Calculated properties

PBEsol on r2SCAN geometries run on β-Si3N4(0001) with surface densities of 6.0 nm⁻² for NH2 and 6.0 nm⁻² for NH, one impact of a neutral 25 eV Ar atom, incident along the normal, aimed at a point 0.1 Å from the highest Si atom, on a line that passes 0.52 Å from H 0.9 Å above the top and 0.98 Å from N at the top, slab at 0 K (remark: not checked against measurements; one trajectory, not a mean) finished: net energy change of the relaxed slab plus any departed species at rest, relative to the pristine slab and the free projectile = 1.45 eV
PBEsol on r2SCAN geometries run on Si(100)-(2×1) with F-saturated dimers (1 F on each dimer Si), one impact of a neutral 25 eV Xe atom, incident along the normal, on a line that passes 1.31 Å from Si 2.5 Å below the top and 0.63 Å from Si 3.9 Å below the top, slab at 0 K (remark: not checked against measurements; a longer run might end differently; one trajectory, not a mean) finished: net reaction energy of the Xe impact, relaxed slab with Xe and all ejecta at rest, against the untouched slab and free projectile = 9.18 eV
r2SCAN+rVV10 on r2SCAN geometries run on rearranged form of amorphous SiO2 with F, one impact of a neutral 25 eV Ar atom, incident along the normal, aimed at a point 0.1 Å from the highest atom, which is F, on a line that passes 0.10 Å from F 0.8 Å above the top and 1.02 Å from Si 0.4 Å below the top, slab at 0 K (remark: not checked against measurements; a longer run might end differently; the slab is thin for this impact; one trajectory, not a mean; a learned potential made the glass) finished: net energy change of the relaxed slab plus any departed species at rest, relative to the pristine slab and the free projectile = 4.62 eV
PBEsol on r2SCAN geometries run on chlorinated m-HfO2(-111) with 2.3 on-top Cl and 6.9 bridge-site Cl per nm², one impact of a neutral 50 eV Ar atom, incident along the normal, on a line that passes 0.48 Å from Cl 1.1 Å above the top and 1.72 Å from Hf 0.6 Å below the top, slab at 0 K (remark: not checked against measurements; one trajectory, not a mean) finished: net energy change of the relaxed slab plus any departed species at rest, relative to the pristine slab and the free projectile = 2.07 eV